vdW-DF3-opt1 gives hexagonal ZnAuRh<sub>2</sub>Ba<sub>4</sub> (space group P-6m2, No. 187) a density of states within about 0.2 eV of the Fermi energy of 0.838 states/eV per atom.